## orthorhombic NiYb2BaO5 (space group Immm)
hybrid DFT (HSE06) results
remark: 4f levels left out
computed E_gap: 3.34 eV

## tetragonal AuRu2Sc3 (space group P4/mmm), (110) surface, 9.2 Å slab
HISS results
computed E_gap: 0.00 eV

## Zn2AuZr, (110) slab, ~9 Å thick
v2-sregTM results
computed E_gap: 0.00 eV

## cubic Al4PN3 (space group Pm-3m)
hybrid DFT (HSE06) results
computed E_gap: 1.63 eV

## monoclinic VHfO4 (space group P2/c), (010) surface, 5.1 Å slab
r2SCAN+D3(BJ)-ATM results
computed E_gap: 0.60 eV

## monoclinic AgBrCl (space group P2_1/m)
HSE06+D3(BJ) results
computed E_gap: 0.00 eV

## tetragonal MnMgCs2F6 (space group P4/mmm)
DFT (PBEsol) results
computed E_gap: 2.22 eV

## rhombohedral IrSr3BaS6 (space group R-3c)
hybrid DFT (HSE06) results
computed E_gap: 0.00 eV

## orthorhombic SnSi4C3Ge2 (space group Imm2), 2D slab, 2L
DFT (LDA) results
computed E_gap: 0.00 eV

## rhombohedral MoWTa2O11 (space group R3m)
HISS results
computed E_gap: 4.90 eV

## tetragonal Ga2Ti2Hf (space group P4/mbm), (100) surface, 7.2 Å slab
hybrid DFT (HSE06) results
computed E_gap: 0.00 eV

## Cu4Cd2SnSiS2Se6 (space group Cm)
N12-SX results
computed E_gap: 1.16 eV

## Ba2Sr2SiGe (space group P-4m2)
DFT (r2SCAN) results
computed E_gap: 0.31 eV

## Ca2AgAuPb4 (space group P-4m2)
BEEF-vdW results
computed E_gap: 0.00 eV

## Cu2HgGeS3Te (space group Cm), (010) surface, 7.9 Å film
optB88-vdW results
computed E_gap: 1.16 eV

## La3SnSb2 (space group Immm)
hybrid DFT (HSE06) results
computed E_gap: 0.00 eV

## tetragonal MgCa4 (space group I4/m), (110) surface, 20.3 Å slab
hybrid DFT (HSE06) results
computed E_gap: 0.00 eV

## rhombohedral AuMgBa2 (space group R3m), (11-20) surface, 4.7 Å slab
DFT (PBEsol) results
computed E_gap: 0.00 eV

## orthorhombic VRb2Cl3F (space group Immm), (100) surface, 6.3 Å slab
HISS results
remark: not the ground state
computed E_gap: 3.43 eV

## rhombohedral HfBaS3 (space group R-3c), (10-10) surface, 4.1 Å slab
hybrid DFT (HSE06) results
computed E_gap: 3.57 eV

## monoclinic La5BaSb6 (space group C2/m), (010) surface, 20.8 Å slab
hybrid DFT (HSE06) results
computed E_gap: 0.00 eV

## Al2PAs (space group P-1)
DFT (PBEsol) results
computed E_gap: 0.00 eV

## trigonal TlRbS (space group P3m1), (11-20) surface, 4.3 Å slab
hybrid DFT (HSE06) results
computed E_gap: 2.52 eV

## InCdPSe, (11-20) slab, approximately 8 Å thick, indexed in the unit cell of the ordered structure
DFT (PBEsol) results
computed E_gap: 1.33 eV